Q: What does transition-state theory on optB88-vdW//r²SCAN+rVV10 give for HfCl4 adsorbed on a full inhibitor layer of trimethoxy(propyl)silane (bound by Si(nPr)(OMe)3 + H* → SiC5H13O2* + CH4O; 2.8 per nm²), less one molecule per cell, on amorphous SiO₂ with 4.1 OH/nm² (1.45 nm² cell, gas at 10 Pa) (remark: not checked against measurements; one patch of a glass that a learned potential made; the slab has a lower form; with estimated vibrations)?
A: The log10 of the equilibrium fractional coverage by the intact molecule, ignoring reactions (250 °C) is -0.6.

Task: estimate the DFT (r2SCAN) result for the Mg–O complex (Mg_Zn–Oᵢ) in InGaZnO₄ (P2/m, #10) (Ga and Zn ordered in rows, charge +2, C1 symmetry, local vibrational mode: the only one) (remark: its lab check passed, but had no case like this).
Answer: harmonic wavenumber 868 cm-1, harmonic wavenumber (¹⁸O in place of ¹⁶O at the defect's O) 840 cm-1 and harmonic wavenumber (¹⁸O in place of ¹⁶O at an O 1.45 Å from the defect's O) 855 cm-1

Task: estimate the DD-r²SCAN result for a substitutional Be impurity at the Hf site in monoclinic HfO₂ (P2₁/c, #14) (net spin 0 μB at charge 0 and 1 μB at charge -1, in a metastable form at charge -1) (remark: it has rearranged away from the named sites; the same atoms are lower as another defect; one charge is never the lowest (negative U); the carrier changes its orbital on the way; one vibration describes it poorly; from an extrapolated curve; such barriers missed their lab check, and real ones can be far lower).
Answer: classical capture barrier from the configuration-coordinate curves (electron capture at charge 0) 0.00 eV and Marcus capture barrier (electron capture at charge 0) 0.04 eV